First-principles data

formula & symmetry & system & theory & result \\
\hline
cubic perovskite BaNbO$_3$ & - & at 10 GPa & PBEsol & K$_0$ 232 GPa \\
MgCdS2 & P3m1 & -3% uniaxial strain along [1-100] & PBEsol & average volume per atom 23.5 A^3/atom \\
Hg3MoN4 & Pmn21 & - & PET-OMat-S (machine-learned potential) & average volume per atom 16.5 A^3/atom \\
Ti$_4$SbN$_2$S & P$\bar{6}$m2 & on the lattice of Ti4AsN2S & HSE06 & D(E) averaged from about 0.2 eV below to about 0.2 eV above E$_F$ 0.245 states/eV per atom \\